Calculated properties

DFT (LDA) run on CsKRbIrH6 (F-43m) (remark: doubtful: the cell and its end members may not have kept one structure) finished: alloy formation enthalpy from the Fm-3m parent compounds Cs2RbIrH6 and K2RbIrH6 = 7.255 meV per atom